First-principles data

pristine GaN(101̄0) surface, reaction WF6 → WF5* + F* (dissociative adsorption), slab model with a 0.99 nm² lateral cell; HSE06-D3(BJ)//r2SCAN+rVV10 (remark: r2SCAN+rVV10 missed its lab check on barriers; a higher saddle may lie on the way; the saddle covers only a later part of the step); activation barrier (from the adsorbed state) 0.16 eV; transition-state energy (relative to the separated reactants) -2.40 eV
amorphous In-Ga-Zn oxide (In:Ga:Zn = 2:2:1), In atom (with a share of the trapped electrons; neighbours O at 2.07, 2.26, 2.37 and 2.56 Å; nearest metal In at 2.82 Å; 3.34 Å from the defect) at interstitial H (charge -1; as a hydroxyl; nearest metals In at 2.6 Å, Ga at 2.7 Å, In at 2.8 Å, Ga at 2.8 Å and In at 2.8 Å); HSE06 ΔSCF on r2SCAN geometries (remark: not checked against measurements; a learned potential made the glass; metals trap two of the electrons, and in HSE06 such forms are almost never as stable as charge +1; includes a lasting rearrangement of the glass; without the cell's charged background, about 0.2 eV higher per unit of positive charge); core-level In 3d binding-energy shift (relative to its element's mean in the defect-free film) -0.52 eV